Computed values

| Formula | Space group | Theory | Remark | net magnetic moment μ [μ_B/atom] |
|---|---|---|---|---|
| Sr2B2N3I | P21 | r²SCAN+rVV10 | - | 0.00 |
| GaCr14Te28 | P-3 | r²SCAN+rVV10 | the magnetic order is undecided | 0.00 |
| Ir | Cm | r²SCAN | - | 0.00 |
| Sr2BeZn3P4 | P-3m1 | r²SCAN | - | 0.00 |
| TiP2O7 | P21/c | r²SCAN | - | 0.00 |
| Co3RuAl4 | Im-3m | r²SCAN | - | 0.00 |
| La6Sc4GaAl4BO24 | I-4c2 | HSE | - | 0.00 |
| MgMo6Se8 | P-1 | r²SCAN | - | 0.00 |
| In2Al(BO3)3 | P-3c1 | HSE | - | 0.00 |
| BaSn(BO3)2 | R-3 | r²SCAN | - | 0.00 |
| Se33S4 | C2 | r²SCAN+rVV10 | - | 0.00 |
| MgSnP2 | Pna21 | r²SCAN | - | 0.00 |
| Mg2TaN3 | C2/m | r²SCAN | - | 0.00 |
| La5NSe4 | I4/m | r²SCAN | - | 0.00 |
| NiSn2 | Cmce | r²SCAN | - | 0.00 |
| (CS2)(S12) | R-3m | r²SCAN+rVV10 | - | 0.00 |